Calculated properties

6H-carborundum, N replacing C (N_{C}) (site 2 of 3), 1 out of 24 by GGA-PBEsol (remark: doubtful) -> total spin magnetic moment of the cell 0.202 μB, maximum local spin moment 0.008 μB
BiSbSnTe4, 2D form by GGA-PBE -> E_vac − E_CBM 4.40 eV
monoclinic As2Ga6PSb3 [Cm] by MACE-MPA-0+D3(BJ) (machine-learned potential) -> cell volume per atom 25.2 Å^3/atom
trigonal AlIn2NP2 [P3m1], neutral P-on-N antisite (P_{N}), 24-atom simulation cell, with respect to the elemental phases by SevenNet-l3i5 (machine-learned potential) -> defect formation enthalpy ΔHf -0.85 eV
tetragonal InNaO8Re2 [I-4], N replacing O (N_{O}) (site 2 of 2), 1 out of 16 by GGA-PBE (remark: doubtful) -> calculated largest Eg near the Fermi energy 0.820 eV
cubic ordered MgTe0.25Se0.75 [P-43m], Bi replacing Se (Bi_{Se}), 1 out of 12 by DFT-LDA -> total spin magnetic moment of the cell 0.998 μB, maximum local spin moment 0.211 μB
orthorhombic NiSiTi (001), 3.5 Å thick by DFT-LDA -> electronic DOS in a window of about ±0.2 eV centered on the Fermi energy 1.179 states/eV per atom
ZnWO4 [C2/c], sheet, 2 layers by GGA-PBE -> VBM depth below vacuum 7.59 eV
monoclinic HfSSe3Ta [Cm], Sb replacing S (Sb_{S}), with 16.7% antimony by PBE+D3(BJ) -> electronic DOS in a window of about ±0.4 eV centered on the Fermi energy 0.360 states/eV per atom
tetragonal GeHfO8TiZr [I-4] by r²SCAN -> calculated band-gap energy 3.56 eV
monoclinic AlMn2Sb (001) [P2_1], 4.9 Å thick by GGA-PBE -> average nearest-neighbor distance 2.581 Å, film thickness (nucleus to nucleus) 4.420 Å, shortest interatomic distance 2.553 Å
orthorhombic KLaO6Ti2 [Amm2], F replacing O (F_{O}) (site 2 of 3), with 8.33% fluorine by GGA-PBEsol (remark: doubtful: the moment doesn't fit the electron count, so bands are partly filled on this k-mesh) -> total spin magnetic moment of the cell 0.750 μB, maximum local spin moment 0.173 μB
Al [Fm-3m], (111) surface, 9.2 Å film by WC (remark: doubtful: it includes the strain energy of another functional's geometry) -> surface energy per unit area 0.94 J/m²; vs experimental value: Al (Fm-3m): mean surface energy 1.14 J/m² (at 23-32% of melting temperature, possibly oxidized surface, void annealing)
Mg2CdHg2S2Te3 [Cm], (010) surface, 6.5 Å film by DFT-LDA -> E_vac − E_CBM 4.11 eV
monoclinic ordered Ga0.5Al0.5Sb (010) [Cm], 11.0 Å thick by GGA-PBEsol -> electronic DOS in a window of about ±0.2 eV centered on the Fermi energy 0.288 states/eV per atom
monoclinic Mo3S2Se6W [Cm], neutral Mo monovacancy (V_{Mo}) (site 3 of 3), 24-atom simulation cell, with respect to the elemental phases by SCAN (remark: doubtful: it includes the strain energy of another functional's geometry) -> defect formation enthalpy ΔHf 5.14 eV
rhombohedral MoTaW6 [R-3m], neutral Mo-on-W antisite (Mo_{W}) (next to 3 Mo, 1 Ta and 4 W), periodic cell with 32 atoms by r²SCAN -> electronic DOS in a window of about ±0.4 eV centered on the Fermi energy 0.365 states/eV per atom
zinc blende indium monophosphide (110), 6.2 Å thick by PBE0@PBE -> VBM depth below vacuum 5.93 eV; vs experimental value: ionisation energy 5.69 eV ((110) face, photothreshold)
α-Ta2C [P-3m1], O substituting for C, 1 in 9 by GGA-PBEsol -> ΔE_sub -1.46 eV
monoclinic InN6Sc3Y2 [Cm], neutral Y-on-Sc antisite (Y_{Sc}) (site 3 of 3), 24-atom simulation cell, with respect to the elemental phases by GGA-PBE (remark: doubtful: it includes the strain energy of another functional's geometry) -> defect formation enthalpy ΔHf 0.60 eV
CdHgSe2 [P3m1] by PET-OMAD-S (machine-learned potential) -> cell volume per atom 28.5 Å^3/atom
monoclinic Bi2Sb2Se3Te3 [C2/m], 2D form, 1 ML by r²SCAN+D4 (remark: doubtful: it includes the strain energy of another functional's geometry) -> E_f -0.22 eV per atom
tetragonal HfO4Si [P4/nbm] by r²SCAN -> calculated minimum direct band gap 4.641 eV
monoclinic As2In4NSb [Pm] by PBEsol+D3(BJ) (remark: doubtful: it includes the strain energy of another functional's geometry) -> mixing energy relative to In4As3Sb and In4N3Sb in the Pmm2 structure 67.19 meV/atom